N-site-doped InN (P63mc, [Se]/([Se]+[N]) = 6.25%, N_Se = 2.0×10²¹ cm⁻³), periodic neutral impurities, r2SCAN lattice of the undoped host, spin-orbit coupling neglected / LAK on r2SCAN geometries (remark: the same calculation in HSE06 missed its lab check) / m*_opt ∥ c (undoped host, rigid bands, same n): 0.532 m0 / optical effective mass normal to c of the undoped host at the same electron density in the rigid-band approximation: 0.569 m0
R3m InGaZnO4 with Ge substituted for 4% of the In atoms (4.9×10²⁰ cm⁻³), host crystal with unmixed Ga and Zn layers at its undoped r2SCAN lattice constants, regularly spaced neutral dopants, without spin-orbit effects / LAK on r2SCAN geometries (remark: the same calculation in HSE06 missed its lab check) / m*_opt ∥ c (undoped host, rigid bands, same n): 0.361 m0 / optical effective mass normal to c of the undoped host at the same electron density in the rigid-band approximation: 0.358 m0
Cd_In-substituted γ-InSe (R3m) at an Cd fraction of 6.25% on the In site, 1.1×10²¹ cm⁻³, bulk van der Waals crystal, ordered neutral dopants on the site next to 3 Se and 1 In in the layer's lower half along z, lattice fixed at undoped-host r2SCAN+rVV10 values, 3m site, without spin-orbit coupling / r2SCAN on r2SCAN+rVV10 geometries (remark: the same calculation in HSE06 missed its lab check; another form is close in energy, and other methods may prefer it) / optical effective mass along c of the undoped host in the rigid-band approximation at the same hole concentration: 0.333 m0 / optical effective mass perpendicular to the c axis of the undoped host in the rigid-band approximation at the same hole concentration: 1.35 m0
2H-WSe2 (space group P63/mmc) doped with 2.0×10²¹ cm⁻³ vanadium occupying 12.5% of the tungsten sites, layered bulk, periodic dopants (q = 0), undoped r2SCAN+rVV10 cell, w/o SOC / r2SCAN on r2SCAN+rVV10 geometries (remark: the same calculation in HSE06 missed its lab check) / optical effective mass along c of the undoped host in the rigid-band approximation at the same hole concentration: 1.45 m0 / optical effective mass perpendicular to the c axis of the undoped host in the rigid-band approximation at the same hole concentration: 0.760 m0